A substitutional Sc impurity at the Hf site ($\mathrm{Sc_{Hf}}$) in CuPdHf$_2$ (space group No. 123) (1 of 16 replaced) was studied in DFT (PBEsol), where its density of states within about 0.4 eV of the Fermi level equals 0.892 states/eV per atom.

Zn$_4$Pt$_3$Rh (space group No. 123) was studied in SOGGA, where its density of states within about 0.4 eV of the Fermi level equals 0.248 states/eV per atom.

Ti6TaIn5 (space group Cmmm) was studied in vdW-DF2, where its density of states within about 0.4 eV of the Fermi level equals 0.968 states/eV per atom.

Within HISS, a neutral Au-on-Ga antisite ($\mathrm{Au_{Ga}}$) in Ga$_2$Cu$_5$Au (space group No. 139) (calculated in a cell of 32 atoms) is found to have a density of states within about 0.4 eV of the Fermi level of 0.223 states/eV per atom.

Within vdW-DF3-opt1, a neutral La interstitial in La2Pt3AuSi4 (space group P-4m2) (30-atom cell) is found to have a density of states within about 0.4 eV of the Fermi level of 0.372 states/eV per atom.

Within r2SCAN+rVV10, SnPt$_9$Zr$_2$ (space group No. 123) is found to have a density of states within about 0.4 eV of the Fermi level of 0.236 states/eV per atom.

Within r2SCAN meta-GGA, CuPtNb (space group No. 187) is found to have a density of states within about 0.4 eV of the Fermi level of 0.587 states/eV per atom.

Within DFT (PBEsol), B2 nickel monoaluminide is found to have a density of states within about 0.4 eV of the Fermi level of 0.442 states/eV per atom.

Within r2SCAN meta-GGA, Ga substituting for Al (12-fold site) in Sr3Al11 (space group C2/m) (1 in 22) is found to have a density of states within about 0.4 eV of the Fermi level of 0.356 states/eV per atom.

Within HSE06 hybrid DFT, W substituting for Ti (next to 4 Co, 1 Ir and 9 Ti) in Ti4IrCo (space group P4/mmm) (1 in 16) is found to have a density of states within about 0.4 eV of the Fermi level of 0.432 states/eV per atom, a spin polarisation near the Fermi level of 3.35 %, a net spin moment of the cell of 3.228 μB and a largest spin moment on one atom of 1.719 μB.

Within r2SCAN meta-GGA, a neutral Cu vacancy (6-fold site) in Ca3Cu7Zn2 (space group C2/m) (36-atom cell) is found to have a density of states within about 0.4 eV of the Fermi level of 0.443 states/eV per atom.

Sc$_2$GeTe (space group No. 166) was studied in AM05, where its density of states within about 0.4 eV of the Fermi level equals 0.236 states/eV per atom.

Within AM05, Rh4Ni (space group I4/mmm) is found to have a density of states within about 0.4 eV of the Fermi level of 1.564 states/eV per atom.

Within DFT-LDA, MoZrTi$_2$Se$_8$ (space group No. 12) is found to have a density of states within about 0.4 eV of the Fermi level of 0.560 states/eV per atom and a largest spin moment on one atom of 0.000 μB.

Within r2SCAN meta-GGA, Pd substituting for Cu (site 1 of 2) in Cu6InGa (space group P-6m2) (1 in 36) is found to have a density of states within about 0.4 eV of the Fermi level of 0.288 states/eV per atom.

Ge substituting for P in CaCuP (space group P63/mmc) (25% Ge) was studied in SCAN, where its density of states within about 0.4 eV of the Fermi level equals 0.175 states/eV per atom.